K2CaSnGeS4 (Cm)
functional: DFT-HSE06
calculated band-gap energy: 1.52 eV

Ta₃VW₄ (Cmmm)
functional: HISS+SOC
calculated band-gap energy: 0.00 eV

Ge3Si (P-4m2), at 4 GPa
functional: LAK
calculated band-gap energy: 1.00 eV

Sr₃V₂O₆ (I4/mmm)
functional: DFT-HSE06
remark: doubtful
calculated band-gap energy: 0.79 eV

Ba₂Sr₃Pd (Immm), -1.6% biaxial strain in the (001) plane
functional: DFT-HSE06
calculated band-gap energy: 0.00 eV

LaGdY₂Bi₂ (C2/m)
functional: DFT-r2SCAN
calculated band-gap energy: 0.00 eV

BP (boron monophosphide) (R3̄m)
functional: GW (G₀W₀@HSE06)
calculated band-gap energy: 1.71 eV
observed: BP (phase not stated): band gap 2.1 eV (indirect, approximate)

Nb₃Mo₃Ge₂Si (P6̄2m)
functional: HSE12s
calculated band-gap energy: 0.00 eV